Q: What does r2SCAN with HSE06 band edges give for Au on Si's site in 3C-SiC (F-43m)?
A: The 0–0 transition energy for electron capture starting from charge state +1 is 1.40 eV, the relaxation energy E_rel (electron capture, initial charge +1) is 0.21 eV, the average phonon energy for electron capture in charge state +1 is 86 meV, the lower bound on the HR factor for electron capture at charge +1 is 2.4, the classical CC-diagram barrier to nonradiative electron trapping by a defect of charge +1 is 1.71 eV and the PL FWHM (300 K, electron capture, initial charge +1) is 0.33 eV.

Q: What does r2SCAN+rVV10 give for the reaction Hf-O + HF → Hf-F + H-O of one molecule with one Hf-O bond in amorphous HfO2 (at one 2.08 Å bond picked for a low transition state, with the attacked Hf bonded to 6 O, and the leaving O to 3 Hf at angles of 106° and 147° to the bond) (remark: a learned potential made the glass; other bonds change too; the molecule falls apart with no barrier; the attacked bond doesn't fully break)?
A: The ΔZPE of reaction (vs. free molecule + bare glass) is 0.12 eV.

Q: What does rev-vdW-DF2//r2SCAN+rVV10 give for MoO2Cl2 adsorbed on a full inhibitor layer of (dimethylamino)trimethylsilane (bound by SiMe3(NMe2) + H* → SiC3H9* + C2H7N; 2.8 per nm²) on amorphous SiO2 film surface with an areal OH density of 4.1/nm² (surface cell area 1.45 nm²) (remark: not checked against measurements; one patch of a glass that a learned potential made; the slab has a lower form)?
A: The molecular E_ads, negative for exothermic adsorption is -0.37 eV.

Task: estimate the transition-state theory on optB88-vdW//r2SCAN+rVV10 result for HfCl4 adsorbed on a full inhibitor layer of acetylacetone (enol) (bound by Hacac + OH* → C5H7O2* + H2O; 2.8 per nm²) on Cu2O(100) model of the Cu native oxide, with 5.6 bridging OH sites per nm² (surface cell area 1.43 nm²) (remark: not checked against measurements; with estimated vibrations).
Answer: log10[k_des,mol (s⁻¹)] at 150 °C 12.4

Task: estimate the DFT-PBEsol result for Re on Si's site in MoSi2 (I4/mmm).
Answer: local magnetic moment of the Re defect atom, positive when parallel to the cell's total moment 0.65 μB

Q: What does r2SCAN + Landauer transport give for oxygen interstitial at the 40.5° asymmetric Σ23 grain boundary (5 -14 3)/(-5 -13 6) in body-centered cubic molybdenum (rank 82 among 86 sites, lowest MLIP energy first, solute density 0.66 nm⁻²) (remark: this method missed its lab check on pure metals' clean boundaries)?
A: The added area-specific resistance vs. the undoped boundary is 0.082 fΩ m², the ASR (area-specific resistance) is 1.01 fΩ m², the mean electron reflection probability for incidence from the (5 -14 3) grain is 55.5 %, the mean electron reflection probability for incidence from the (-5 -13 6) grain is 54.8 % and the area-normalized Landauer conductance is 0.5461 ×10¹⁵ S/m².

Task: estimate the HSE06 on r2SCAN geometries result for a Ga atom (bonded to 4 O; 2.86 Å from the defect) at interstitial H (charge -1; as a hydroxyl; nearest metals Ga at 2.4 Å, In at 2.4 Å, In at 2.7 Å, Ga at 2.9 Å and In at 2.9 Å) in amorphous In-Ga-Zn-O (In:Ga:Zn = 5:1:3) (remark: such values missed their lab check; a learned potential made the glass; the structure isn't a minimum in HSE06; metals trap two of the electrons, and in HSE06 such forms are almost never as stable as charge +1; includes a lasting rearrangement of the glass).
Answer: quadrupole interaction constant C_Q of the ⁷¹Ga nucleus -18.1 MHz

Task: estimate the r2SCAN+rVV10 result for a free-standing β-Ga2O3 (001) slab (C2/m phase) with 6 cation layers (indices based on a 12.2 × 3.0 × 5.8 Å unit cell, 2×1 supercell, coverage of 2 H2O per 37 Å² on each side) (remark: not checked against measurements).
Answer: surface stress component parallel to the 6.08 Å lattice vector (positive = tensile) -0.42 N/m, surface stress σs perpendicular to the 6.08 Å cell vector (negative if compressive) -0.67 N/m and absolute in-plane shear surface stress parallel to the 6.08 Å cell edge 0.60 N/m